Ir2PaLu (P21/c, No. 14) / PBEsol / atomic volume: 19.9 Å^3/atom
ZrNaSe2 (R-3m, No. 166) / r2SCAN+rVV10 / enthalpy of formation: -1.54 eV per atom
Pd3Ni2Rb5F15 (P63/mmc, No. 194) / r2SCAN+U (remark: the magnetic order is undecided) / magnetic moment: 0.08 Bohr magnetons per atom
AcYS3 (Cmcm, No. 63) / r²SCAN / atomic volume: 25.8 Å^3/atom
CuLi4SeO6 (C2/m, No. 12) / r²SCAN / mass density: 4.28 g/cm³ / energy relative to competing phases: 17 meV atom⁻¹ / energy of cohesion: 4.04 eV per atom
BaAsCl (Pnma, No. 62) / PBE / computed E_g^dir: 0.17 eV
PbScLi (P63/mmc, No. 194) / r²SCAN / mass density: 6.88 g/cm³ / energy of cohesion: 3.35 eV per atom / DOS at the Fermi level: 0.283 per eV per atom
AgAsS2 (R-3m, No. 166) / PBE / mass density: 5.33 g/cm³ / energy relative to competing phases: 91 meV atom⁻¹ / energy of cohesion: 2.94 eV per atom; vs expt.: AgAsS2 (smithite, C2/c): density = 4.88 g/cm³